According to r2SCAN+rVV10, Sr2MnZnO2S2 (space group Cm) has a mean electron mass of 0.29 electron masses.
According to vdW-DF2, Sc3CuAl3Si2 (space group P-62m, no. 189) has a density of states within about 0.2 eV of the Fermi level of 0.546 states/eV per atom.
According to r2SCAN+D3(BJ)-ATM, Ag2ZnSiS4 (space group I-4, no. 82) (remark: doubtful: it includes the strain energy of another functional's geometry) has an energy of formation of -0.67 eV per atom.
According to PET-OMat-S (machine-learned potential), GaAl5N3P3 (space group P3m1, no. 156) has a bulk modulus of 111 GPa.
At the r²SCAN level, MnFe3Ni2Ge2 (space group Fmmm, no. 69) shows a density of 8.373 g/cm³, a mean distance to the nearest neighbour of 2.512 Å, a lattice constant a of 6.994 Å, a lattice constant b of 7.213 Å, a lattice constant c of 7.628 Å and a mean distance from Mn to its 12 nearest neighbours of 2.575 Å.
At the WC level, germanium ditelluride (GeTe2) (space group Fdd2, no. 43) (+3% biaxial strain parallel to (001), zero out-of-plane strain) shows a computed smallest direct gap of 0.777 eV.
At the SevenNet-0 (machine-learned potential) level, Sr2Fe2MnCoSi4 (space group C222, no. 21) shows a volume of 17.2 Å³ per atom.
At the HSE level, KLiBeTe2 (space group P3m1, no. 156) shows a bulk modulus of 28 GPa.
According to PET-MAD-S 1.6 (machine-learned potential), AgAlSe2O8 (space group C2/m, no. 12) has a lowest optical phonon at the zone centre (negative if imaginary) of 48.78 cm⁻¹.
At the GGA-PBEsol level, Li2TlGaTe4 (space group I-4, no. 82) (uniaxially strained by -2% along [001]) shows a computed band gap of 0.96 eV.
At the r²SCAN level, ZrCrN (space group P4/nmm, no. 129) shows a computed band gap of 0.00 eV.
At the GGA-PBEsol level, ZrTa7 (space group P4/mmm, no. 123) shows a computed band gap of 0.00 eV.